- unsupported (-111) nanosheet comprising 6 cationic layers of m-Hf0.5Zr0.5O2 (P21/c), alternating Hf/Zr cation planes, unpassivated, 2 Sm_Hf + 1 V_O per 44 Å² surface cell, dopants in the top cation layer: one-shot HSE06 on r2SCAN+rVV10 orbitals and geometries (remark: not checked against measurements) solution energy (taking up bixbyite Sm2O3 and giving off monoclinic HfO2) -0.446 eV per Sm